DFT results

Crystal & Symmetry & Theory & Result \\
\hline
RbKGeSe2S & C2/m, monoclinic & r2SCAN+rVV10 & principal EFG component Vzz at the Rb site 2.62 ×10²¹ V/m²; rubidium electric field gradient (EFG) asymmetry parameter 0.77; magnitude of the Rb quadrupole coupling constant 8.46 MHz; highest-frequency Rb NQR line 4.63 MHz; principal EFG component Vzz at the K site 0.85 ×10²¹ V/m²; potassium electric field gradient (EFG) asymmetry parameter 0.92 \\
Ba2Cu(AsO4)2 & C2/m & r2SCAN+U & magnetization M 0.00 Bohr magnetons per atom \\
Na4MnO4 & P-1 & r2SCAN+U & manganese 3d occupation number per atom 4.9; mean energy of the filled manganese 3d states measured from the valence band edge -4.28 eV; oxygen 2p occupation number per atom 5.2; mean energy of the filled oxygen 2p states measured from the valence band edge -3.17 eV \\
Ca3Au3Sn2 & Cmcm, orthorhombic & r2SCAN meta-GGA & nearest-neighbour Au–Sn distance 2.72 Å; nearest-neighbour Ca–Au distance 3.15 Å \\